{"compound": "a-In–Ga–Zn–O with cation ratio In:Ga:Zn = 4:2:3", "system": "O atom (neighbours Zn at 1.95 Å (which has 5 O), In at 2.04 Å (5 O), In at 2.12 Å (6 O); 2.78 Å from the defect) at an O vacancy (charge 0; the missing O was bonded to 4 In; nearest metals In at 2.2 Å, In at 2.2 Å, In at 2.4 Å, In at 2.4 Å and In at 3.1 Å), convolved with a 1 eV broadening function, energies calibrated on the observed peak of ZnO", "method": "r2SCAN with a full core hole", "remark": "not checked against measurements; a learned potential made the glass", "peak cross-section of the O K-edge absorption (1st of 4 peaks) [Mb]": 0.83, "peak cross-section of the O K-edge absorption (2nd of 4 peaks) [Mb]": 0.72, "peak cross-section of the O K-edge absorption (3rd of 4 peaks) [Mb]": 0.75, "peak cross-section of the O K-edge absorption (4th of 4 peaks) [Mb]": 0.49}
{"compound": "InGaZnO4 with an amorphous structure", "system": "O atom (of a hydroxyl; neighbours Zn at 1.91 Å (which has 4 O), Ga at 2.13 Å (5 O), In at 2.31 Å (6 O); H at 0.979 Å; 0.98 Å from the defect) at interstitial H (charge +1; as a hydroxyl; nearest metals Zn at 2.2 Å, In at 2.5 Å, In at 2.6 Å, Ga at 2.6 Å and In at 2.7 Å), convolved with a 1 eV broadening function, energies calibrated on the observed peak of ZnO", "method": "r2SCAN with a full core hole", "remark": "not checked against measurements; a learned potential made the glass", "peak cross-section of the O K-edge absorption (the only peak) [Mb]": 1.59}
{"compound": "amorphous ternary oxide containing indium and zinc in a mole ratio of 1 to 1", "system": "O atom (neighbours Zn at 1.93 Å (which has 4 O), Zn at 1.97 Å (3 O), In at 2.18 Å (5 O), In at 2.34 Å (5 O); 2.77 Å from the defect) at an O vacancy (charge 0; the missing O was bonded to 2 In and 1 Zn; nearest metals Zn at 1.7 Å, In at 1.7 Å, In at 2.1 Å, In at 3.2 Å and In at 3.4 Å), convolved with a 1 eV broadening function, energies calibrated on the observed peak of ZnO", "method": "LAK with a full core hole on r2SCAN geometries", "remark": "not checked against measurements; a learned potential made the glass", "peak cross-section of the O K-edge absorption (1st of 4 peaks) [Mb]": 0.89, "peak cross-section of the O K-edge absorption (2nd of 4 peaks) [Mb]": 0.68, "peak cross-section of the O K-edge absorption (3rd of 4 peaks) [Mb]": 0.79, "peak cross-section of the O K-edge absorption (4th of 4 peaks) [Mb]": 0.52}
{"compound": "a-In–Ga–Zn–O with cation ratio In:Ga:Zn = 3:1:1", "system": "O atom (neighbours Ga at 1.84 Å (which has 4 O), In at 2.12 Å (5 O), In at 2.15 Å (6 O)), quenched, defect-free, sample ID 2, 1 eV broadening applied, energy calibrant: measured ZnO peak", "method": "r2SCAN with a full core hole", "remark": "not checked against measurements; a learned potential made the glass", "peak cross-section of the O K-edge absorption (1st of 4 peaks) [Mb]": 1.10, "peak cross-section of the O K-edge absorption (2nd of 4 peaks) [Mb]": 0.80, "peak cross-section of the O K-edge absorption (3rd of 4 peaks) [Mb]": 0.58, "peak cross-section of the O K-edge absorption (4th of 4 peaks) [Mb]": 0.43}